First-principles data

compound & system & method & remark & result \\
\hline
Ir(111)/NbSi$_2$(0001) (fcc/C40) heterointerface & stacking listed from the bottom, 3:1 coincidence supercell, up to 0.9% strain, close-packed rows aligned & RPBE & the same calculation in r2SCAN missed its lab check; an idealized interface & work of adhesion between bottom Ir and top NbSi$_2$ 4.44 J/m2 \\
cubic zinc-blende ZnO with 8.33% of the cations substituted by Sr & stress-free, Zn$_{44}$Sr$_4$O$_{48}$ SQS supercell, one configuration & HSE06 on r2SCAN+rVV10 geometries & this method missed its lab check & calculated band-gap energy (counting any defect levels) 2.62 eV \\
the gas-phase reaction AlH2(MeCp) → AlH(MeCp) + H & - & a collision-limit estimate on CCSD(T)//PBE0-D3(BJ) with Lindemann falloff & not checked against measurements & log10 of the upper limit to the rate constant in s⁻¹ at 300 °C in 100 Pa of N$_2$ -13.9 \\
Al$_2$O$_3$/Al$_{0.25}$Ga$_{0.75}$N(0001) & O vacancy (charge 0; 2.9 Å into the amorphous Al2O3 from the interface at the N face (000-1) of Al0.25Ga0.75N; nearest its centre are Al at 1.5 Å, Al at 1.5 Å and Al at 2.2 Å) in a stack & PBEsol on HSE06 geometries & atoms' shifts narrowly missed their lab check; one small model of the interface; the glass has partly ordered & defect-induced O 1s BE shift in the initial-state approximation (one atom, 3.5 Å from the defect center) 0.01 eV; defect-induced Al 2p BE shift in the initial-state approximation (one atom, 3.5 Å from the defect center) -0.22 eV; defect-induced Al 2p core-level binding energy shift (initial-state approximation, single atom at 3.6 Å from the defect centre, lower-valued of 2 groups there) -0.03 eV; initial-state contribution to the defect-induced Al 2p binding-energy shift ΔE$_B$ of an individual atom 3.6 Å from the defect center (algebraically higher of 2 distinct shifts at that distance) 0.15 eV \\